Crystal	Case	Theory	Remark	Bader charge of H [e]
single H atom trapped in an O vacancy in low-density amorphous InGaZnO4 (5.53 g cm⁻³)	H attached to both Zn (1.82 Å) and In (1.85 Å), 2.33 Å from the closest O, charge state q = 0	r2SCAN	a learned potential made the glass	-0.41